Computed values

PET-OMat-S (machine-learned potential) predicts that trigonal ordered AlP0.5As0.5 in P-3m1 has a VRH shear modulus G of 28.79 GPa, a Hill Young's modulus EH of 77.39 GPa, an elastic stiffness coefficient c11 of 133.0 GPa, an elastic stiffness coefficient c12 of 60.45 GPa, an elastic stiffness coefficient c13 of 55.08 GPa and an elastic stiffness coefficient c33 of 137.0 GPa. PET-OMAD-S (machine-learned potential) gives tetragonal WZr3Ta4 in P4/mmm a VRH shear modulus G of 27.22 GPa, a Hill Young's modulus EH of 76.41 GPa, an elastic stiffness coefficient c11 of 177.6 GPa, an elastic stiffness coefficient c12 of 139.8 GPa, an elastic stiffness coefficient c13 of 102.7 GPa and an elastic stiffness coefficient c33 of 156.4 GPa. r²SCAN predicts that CdHg5SSe5 in P3m1 has a VRH shear modulus G of 13.56 GPa, a Hill Young's modulus EH of 37.37 GPa, an elastic stiffness coefficient c11 of 70.05 GPa, an elastic stiffness coefficient c12 of 45.11 GPa, an elastic stiffness coefficient c13 of 37.06 GPa and an elastic stiffness coefficient c33 of 81.59 GPa. MACE-MPA-0 (machine-learned potential) gives MgPd4Zn3 in P4/mmm a VRH shear modulus G of 35.36 GPa, a Hill Young's modulus EH of 96.16 GPa, an elastic stiffness coefficient c11 of 172.6 GPa, an elastic stiffness coefficient c12 of 70.81 GPa, an elastic stiffness coefficient c13 of 109.0 GPa and an elastic stiffness coefficient c33 of 114.9 GPa. MACE-MPA-0 (machine-learned potential) predicts that tetragonal Pt6CrHf in P4/mmm has a VRH shear modulus G of 94.72 GPa, a Hill Young's modulus EH of 250.3 GPa, an elastic stiffness coefficient c11 of 335.7 GPa, an elastic stiffness coefficient c12 of 184.1 GPa, an elastic stiffness coefficient c13 of 184.2 GPa and an elastic stiffness coefficient c33 of 327.3 GPa. MACE-MPA-0 (machine-learned potential) gives Sc2FeIr2CoAl2 in P-4m2 a VRH shear modulus G of 83.74 GPa, a Hill Young's modulus EH of 213.4 GPa, an elastic stiffness coefficient c11 of 275.0 GPa, an elastic stiffness coefficient c12 of 86.32 GPa, an elastic stiffness coefficient c13 of 111.6 GPa and an elastic stiffness coefficient c33 of 249.4 GPa. PBEsol gives cubic PbMg6O8 in Fm-3m a VRH shear modulus G of 85.74 GPa, a Hill Young's modulus EH of 209.9 GPa, an elastic stiffness coefficient c11 of 208.1 GPa, an elastic stiffness coefficient c12 of 86.34 GPa and an elastic stiffness coefficient c44 of 107.8 GPa. PBEsol predicts that rhombohedral FeAlAu2O4 in R-3m (remark: doubtful) has a VRH shear modulus G of 60.44 GPa, a Hill Young's modulus EH of 164.8 GPa, an elastic stiffness coefficient c11 of 277.9 GPa, an elastic stiffness coefficient c12 of 151.9 GPa, an elastic stiffness coefficient c13 of 135.9 GPa and an elastic stiffness coefficient c33 of 437.5 GPa. SevenNet-0 (machine-learned potential) predicts that triclinic ordered Zn0.75Cd0.25SiAs1.5Sb0.5 in P1 has a VRH shear modulus G of 13.35 GPa, a Hill Young's modulus EH of 37.18 GPa, a Poisson's ratio (Hill) of 0.392, a longitudinal sound velocity vl (polycrystalline) of 3.975 km s⁻¹, a polycrystalline transverse sound velocity of 1.674 km s⁻¹ and a Debye temperature ΘD from the average sound velocity of 194.7 K. MACE-MPA-0 (machine-learned potential) predicts that Hf2Ta5 in I4/mmm has a VRH shear modulus G of 31.64 GPa, a Hill Young's modulus EH of 88.69 GPa, an elastic stiffness coefficient c11 of 165.3 GPa, an elastic stiffness coefficient c12 of 132.7 GPa, an elastic stiffness coefficient c13 of 140.5 GPa and an elastic stiffness coefficient c33 of 211.0 GPa. SevenNet-0 (machine-learned potential) gives tetragonal La5BaSe8 in I-4 a VRH shear modulus G of 20.86 GPa, a Hill Young's modulus EH of 56.10 GPa, an elastic stiffness coefficient c11 of 95.60 GPa, an elastic stiffness coefficient c12 of 41.69 GPa, an elastic stiffness coefficient c13 of 40.18 GPa and an elastic stiffness coefficient c33 of 106.5 GPa. MACE-MPA-0 (machine-learned potential) predicts that tetragonal CuRu3Ta8 in P4/mmm has a VRH shear modulus G of 65.23 GPa, a Hill Young's modulus EH of 179.4 GPa, an elastic stiffness coefficient c11 of 311.7 GPa, an elastic stiffness coefficient c12 of 215.8 GPa, an elastic stiffness coefficient c13 of 204.4 GPa and an elastic stiffness coefficient c33 of 291.4 GPa. rev-vdW-DF2 predicts that rhombohedral ZrSHCl in R3m has a VRH shear modulus G of 30.11 GPa, a Hill Young's modulus EH of 75.17 GPa, an elastic stiffness coefficient c11 of 183.5 GPa, an elastic stiffness coefficient c12 of 51.55 GPa and an elastic stiffness coefficient c13 of 9.87 GPa. LDA gives Cd2SeTe in P3m1 a VRH shear modulus G of 14.70 GPa, a Hill Young's modulus EH of 40.13 GPa, an E − E(Pmn21) of 11.68 meV/atom, a Poisson's ratio (Hill) of 0.365, a longitudinal sound velocity vl (polycrystalline) of 3.428 km s⁻¹ and a polycrystalline transverse sound velocity of 1.582 km s⁻¹. MACE-MPA-0 (machine-learned potential) gives Lu2NbVO8 in I-4m2 a VRH shear modulus G of 39.74 GPa, a Hill Young's modulus EH of 109.2 GPa, an elastic stiffness coefficient c11 of 247.7 GPa, an elastic stiffness coefficient c12 of 84.64 GPa, an elastic stiffness coefficient c13 of 92.13 GPa and an elastic stiffness coefficient c33 of 274.6 GPa. MEAM (force field) gives orthorhombic NiFe6Mn in Pmm2 a VRH shear modulus G of 72.58 GPa, a Hill Young's modulus EH of 190.4 GPa, a Poisson's ratio (Hill) of 0.311, a longitudinal sound velocity vl (polycrystalline) of 5.787 km s⁻¹, a polycrystalline transverse sound velocity of 3.028 km s⁻¹ and a Debye temperature ΘD from the average sound velocity of 443.4 K. vdW-DF2 gives monoclinic PtSn2TiSe8 in P2/m a VRH shear modulus G of 12.45 GPa, a Hill Young's modulus EH of 32.52 GPa and a Poisson's ratio (Hill) of 0.305. r²SCAN predicts that rhombohedral ZnBaGe2O6 in R-3 has a VRH shear modulus G of 47.74 GPa, a Hill Young's modulus EH of 125.4 GPa, an elastic stiffness coefficient c11 of 258.6 GPa, an elastic stiffness coefficient c12 of 91.50 GPa and an elastic stiffness coefficient c13 of 32.82 GPa. PET-OMat-S (machine-learned potential) predicts that cubic Zn2SiSe4 in Fd-3m has a VRH shear modulus G of 22.28 GPa, a Hill Young's modulus EH of 59.61 GPa, an elastic stiffness coefficient c11 of 74.79 GPa, an elastic stiffness coefficient c12 of 54.46 GPa, an elastic stiffness coefficient c44 of 37.39 GPa and a Poisson's ratio (Hill) of 0.338. PBEsol predicts that hexagonal BiPbRb in P6_3mc has a VRH shear modulus G of 9.65 GPa, a Hill Young's modulus EH of 24.73 GPa, an elastic stiffness coefficient c11 of 33.01 GPa, an elastic stiffness coefficient c12 of 15.42 GPa and an elastic stiffness coefficient c13 of 12.42 GPa. MACE-MPA-0 (machine-learned potential) predicts that Rh4CoNiAl6 in C2/m has a VRH shear modulus G of 95.00 GPa, a Hill Young's modulus EH of 244.8 GPa, a Poisson's ratio (Hill) of 0.288, a longitudinal sound velocity vl (polycrystalline) of 6.601 km s⁻¹, a polycrystalline transverse sound velocity of 3.599 km s⁻¹ and a Debye temperature ΘD from the average sound velocity of 507.7 K. EAM (force field) predicts that FeCo2Pd in P4/mmm has a VRH shear modulus G of 54.11 GPa, a Hill Young's modulus EH of 146.4 GPa, an elastic stiffness coefficient c11 of 200.7 GPa, an elastic stiffness coefficient c12 of 149.2 GPa, an elastic stiffness coefficient c13 of 147.9 GPa and an elastic stiffness coefficient c33 of 200.8 GPa. PET-OMAD-S (machine-learned potential) predicts that trigonal In8N3As4Bi in P3m1 has a VRH shear modulus G of 14.51 GPa, a Hill Young's modulus EH of 40.34 GPa, an elastic stiffness coefficient c11 of 77.54 GPa, an elastic stiffness coefficient c12 of 45.27 GPa, an elastic stiffness coefficient c13 of 50.69 GPa and an elastic stiffness coefficient c33 of 112.6 GPa. MACE-MPA-0 (machine-learned potential) gives hexagonal Sc2CuInO4 in P-6m2 a VRH shear modulus G of 53.02 GPa, a Hill Young's modulus EH of 140.3 GPa, an elastic stiffness coefficient c11 of 219.6 GPa, an elastic stiffness coefficient c12 of 73.70 GPa, an elastic stiffness coefficient c13 of 66.73 GPa and an elastic stiffness coefficient c33 of 359.3 GPa.